Calculated properties

According to r²SCAN+rVV10, CsCdPbAs2 [C2/m, monoclinic] has a computed direct gap Eg^dir of 0.51 eV and a computed energy gap including spin-orbit interaction of 0.35 eV.

At the HSE06 hybrid DFT level, Pb5S2Br6 [C2/m, monoclinic] shows a computed direct gap Eg^dir of 2.56 eV, a computed energy gap including spin-orbit interaction of 2.11 eV and a computed spin-orbit-corrected direct band-gap energy of 2.22 eV.

According to HSE06 hybrid DFT, KSrPSe4 [P2_1/m, monoclinic] has a computed direct gap Eg^dir of 2.49 eV and a computed energy gap including spin-orbit interaction of 2.49 eV.

At the HSE06 hybrid DFT level, NiRhTaO6 [P42nm] shows a computed direct gap Eg^dir of 1.16 eV.

At the HSE06 hybrid DFT level, C12H9I2N3Pb [Cc, monoclinic] shows a computed direct gap Eg^dir of 2.53 eV, a computed energy gap including spin-orbit interaction of 2.35 eV and a computed spin-orbit-corrected direct band-gap energy of 2.51 eV.

According to HSE06 hybrid DFT, ordered Cs2.5Rb0.5Bi [P-6m2, hexagonal] has a computed direct gap Eg^dir of 0.57 eV and a computed energy gap including spin-orbit interaction of 0.00 eV.

At the HSE06 hybrid DFT level, C12H10Cl2N2 [P-1, triclinic] shows a computed direct gap Eg^dir of 3.63 eV and a computed energy gap including spin-orbit interaction of 3.42 eV.

At the HSE06 hybrid DFT level, PbMnNpO5 [P-1] shows a computed direct gap Eg^dir of 2.54 eV.

According to HSE06 hybrid DFT, Ag3TaI2F6 [C2/m, monoclinic] has a computed direct gap Eg^dir of 3.52 eV, a computed energy gap including spin-orbit interaction of 3.46 eV and a computed spin-orbit-corrected direct band-gap energy of 3.49 eV.

At the HSE06 hybrid DFT level, C7H12NO5P [P-1, triclinic] shows a computed direct gap Eg^dir of 5.00 eV and a computed energy gap including spin-orbit interaction of 4.95 eV.

According to HSE06 hybrid DFT, LiAl5Se8 [P-42m, tetragonal] has a computed direct gap Eg^dir of 3.04 eV and a computed energy gap including spin-orbit interaction of 2.71 eV.

At the HSE06 hybrid DFT level, NaCrHf2F11 [P-1] shows a computed direct gap Eg^dir of 4.28 eV and a computed energy gap including spin-orbit interaction of 4.28 eV.